When the (211) surface of CsCl-type CaPd (Pm-3m) is calculated with DFT (r2SCAN), the E_vac − E_F is 2.82 eV.